First-principles data

Crystal	System	Method	Remark	Result
CH3CHOH adsorbed on Mo(110) precovered with 10.7 F per nm²	1.12 nm² cell	r2SCAN+rVV10//rev-vdW-DF2	the same calculation in rev-vdW-DF2 missed its lab check on clean surfaces; the layer rearranges into a higher form than its reference, and a lower one may exist; the layer has a lower arrangement that the search missed	formation energy (against CH4(g), H2O(g) and H2(g)) 1.21 eV; change in adsorption energy from the clean surface (positive if weaker) 0.18 eV
Cp adsorbed on Ru(0001)	-	r2SCAN+rVV10//rev-vdW-DF2	the same calculation in rev-vdW-DF2 missed its lab check	formation energy (against CH4(g) and H2(g)) 4.04 eV
W(CH3)F5 on W(110)	-	optB88-vdW//rev-vdW-DF2	the same calculation in rev-vdW-DF2 missed its lab check; some starts fell apart, so it may be short-lived	formation energy (against W(s), CH4(g), HF(g) and H2(g)) -3.78 eV
interstitial O2 molecule in 2:1:2 amorphous In-Ga-Zn oxide (ratio In:Ga:Zn)	at a site beside a void where it rests at charge 0 as a triplet O2 molecule, with O bonded to Zn at 2.35 Å, and O bonded to In at 2.56 Å, Fermi level at the conduction band minimum, against O2 gas	r2SCAN meta-GGA	a learned potential made the glass; not checked against measurements, and a related check on crystals missed; without dispersion; one site in one model	formation energy (charge 0) 0.90 eV; formation energy (charge -1) 0.52 eV; formation energy (charge -2) 0.26 eV
O_i in a-In-Ga-O (In:Ga = 3:1)	at a site where it rests at charge 0 as a peroxide ion, with O bonded to Ga at 2.03 Å, Ga at 2.03 Å, In at 2.22 Å, and O bonded to In at 2.25 Å, In at 2.29 Å, Fermi level at the conduction band minimum, against ½O2	HISS	a learned potential made the glass; not checked against measurements, and a related check on crystals missed; a single hole may be bound too weakly; one site in one model	formation energy (charge -1) 0.24 eV
NH2 adsorbed on Rh(111) precovered with 1.9 acac per nm²	1.57 nm² cell, acac: acetylacetonate	RPBE//rev-vdW-DF2	the same calculation in rev-vdW-DF2 missed its lab check on clean surfaces	formation energy (against NH3(g) and H2(g)) 0.14 eV
interstitial H atom in the vicinity of the a-SiO2/a-InGaZnO4 interface	1.9 Å into the amorphous InGaZnO4 from interface 2, bonded to 1 O at charge +1, bonded to 1 O at charge -1, Fermi level at the VBM of amorphous InGaZnO4, against H2 molecules	HISS	one site in one model; the H stays a proton, with its electrons on the stack's own atoms; not checked against measurements	formation energy (charge 0) 1.50 eV; formation energy (charge -1) 4.16 eV
phosphorus adatom on the aluminum-terminated Al3Ti(110) surface	-	r2SCAN+rVV10//rev-vdW-DF2	the same calculation in rev-vdW-DF2 missed its lab check	formation energy (against PH3(g) and H2(g)) -0.92 eV